B3LYP run on Mg2CdHg2Se5 [I-4m2] finished: calculated energy band gap = 1.71 eV